Calculated properties

With r2SCAN ΔSCF on HSE06 geometries, we obtain for a Si atom (bonded to 4 O at 1.61 to 1.65 Å; 2.6 Å from the defect's centre; 1.2 Å into the amorphous SiO2 from the interface) at an O vacancy (charge +2; 0.6 Å into the amorphous SiO2 from the interface) in a stack of monoclinic HfO2(001) film on an amorphous SiO2 substrate (remark: atoms' shifts narrowly missed their lab check; one small model of the interface; the frozen core made Si's shifts 12% too large in test molecules) a Si 2p core-level shift relative to the same atom in the defect-free structure of 1.42 eV.
Calculations on a Si atom (bonded to 3 O at 1.61 to 1.62 Å and 1 Cl at 2.03 Å; bonded to the added Cl; 3.7 Å into the amorphous SiO2 from the interface) at an O dangling bond (backed by one Si) with Cl in place of the O (charge 0; 5.5 Å into the amorphous SiO2 from the interface) in a stack of atomistic model 3 of SiO2 on the (001) surface of silicon with HSE06 ΔSCF (remark: atoms' shifts narrowly missed their lab check; one small model of the interface; the frozen core made Si's shifts 12% too large in test molecules) yield a Si 2p core-level shift relative to the same atom in the defect-free structure of 0.44 eV.
With HSE06 ΔSCF, we obtain for a Si atom (bonded to 2 Si at 2.35 to 2.48 Å and 1 Ge at 2.40 Å; 2.1 Å from the defect's centre; 6.3 Å into the Si0.5Ge0.5 from the interface) at a Ge vacancy (charge 0; 4.9 Å into the Si0.5Ge0.5 from the interface) in a stack of coherent Si0.5Ge0.5/Si(001) heterostructure with Si0.5Ge0.5 strained to the substrate (remark: atoms' shifts narrowly missed their lab check; one small model of the interface; the frozen core made Si's shifts 12% too large in test molecules) a Si 2p core-level shift relative to the same atom in the defect-free structure of 0.02 eV.
With r2SCAN ΔSCF on HSE06 geometries, we obtain for a Si atom (bonded to 1 O at 1.68 Å, 1 N at 1.70 Å, 1 Si at 2.31 Å and 1 Ge at 2.33 Å; bonded to the added N; 0.7 Å into the Si0.75Ge0.25 from the Si0.75Ge0.25/SiO2 interface at the channel's upper face) at a Si dangling bond (backed by one Ge, one O and one Si) with added NH2 (charge 0; 0.3 Å into the amorphous SiO2 from the Si0.75Ge0.25/SiO2 interface at the channel's upper face) in a stack of HfO2/SiO2 on s-Si0.75Ge0.25(001) (pseudomorphic to Si) (remark: atoms' shifts narrowly missed their lab check; one small model of the interface; the alloy is an ordered stand-in; the frozen core made Si's shifts 12% too large in test molecules) a Si 2p core-level shift relative to the same atom in the defect-free structure of 0.15 eV.